## W2Mo3S6Se4 (Cm), neutral W vacancy (next to 3 S and 3 Se), 30-atom cell, from the pure elements
DFT (PBEsol) results
remark: doubtful: it includes the strain energy of another functional's geometry
ΔEf: 5.86 eV

## potassium barium tantalum oxide K2BaTa3O9 (P-3m1, trigonal), zirconium dopant on a tantalum site (ZrTa) (site 2 of 2), 1/6 substitution
HSE06 hybrid DFT results
remark: doubtful: it includes the strain energy of another functional's geometry
substitutional energy: -2.17 eV

## intermetallic NiAg6Zn (P4/mmm, tetragonal)
DFT (PBEsol) results
calculated Eg: 0.00 eV

## scandium indium tin fluoride ScInSnF6 (P3, trigonal)
HSE12s results
calculated Eg: 4.17 eV

## lead zinc sulfide Pb3Zn2S5 (C2/m, monoclinic)
DFT (PBEsol) results
V/N: 24.2 Å^3/atom

## AcBrFI, chlorine dopant on a fluorine site (ClF) in a sheet, 1/9 substitution
SevenNet-0 (machine-learned potential) results
substitutional energy: 2.75 eV

## AsB3P2 (P3m1, trigonal), neutral phosphorus-site vacancy (VP) (site 1 of 2), 24-atom simulation cell
evGW0@r2SCAN results
remark: doubtful: the cell, or its vacuum, may be too small for this result
calculated largest gap near EF: 1.532 eV
calculated occupied-unoccupied gap: 1.532 eV

## BiO2 (C2/c), Zr substituting for Bi (6-fold site), 1 in 12
r2SCAN meta-GGA results
substitutional energy: -6.34 eV

## hafnium titanium oxide HfTi3O8 (Cm, monoclinic), neutral oxygen-site vacancy (VO) (site 1 of 8), 36-atom simulation cell
WC results
remark: doubtful: the moment doesn't fit the electron count, so bands are partly filled on this k-mesh
calculated largest gap near EF: 2.604 eV
calculated occupied-unoccupied gap: 0.000 eV

## francium lutetium selenide FrLuSe2, (11-20) surface slab, roughly 8 angstroms thick, using the ordered phase's crystallographic axes
HSE06 hybrid DFT results
calculated lowest direct band-gap energy E_dir: 2.807 eV

## Cd5Se2Te4Zn (P3m1, trigonal), neutral selenium-site vacancy (VSe) (site 1 of 2), 48-atom simulation cell
r2SCAN+rVV10 results
calculated largest gap near EF: 0.775 eV
calculated occupied-unoccupied gap: 0.775 eV

## vanadium aluminum germanide V12Al3Ge (Pmmm, orthorhombic), zinc dopant on an aluminum site (Zn_Al) (site 2 of 2), 1/6 substitution
HSE06 hybrid DFT results
DOS within ~0.4 eV of EF: 0.746 states/eV per atom